Calculated properties

Compound, Space group, Method, V_zz at the Ge nucleus [×10²¹ V/m²], Germanium electric field gradient (EFG) asymmetry parameter, Modulus of the germanium nuclear quadrupole coupling e²Qq/h [MHz], Highest zero-field quadrupole resonance frequency of the Ge nuclei [MHz]
C6H17Cl3GeO2P2, "P-1, No. 2", r²SCAN+rVV10, -10.1, 0.19, 47.8, 7.95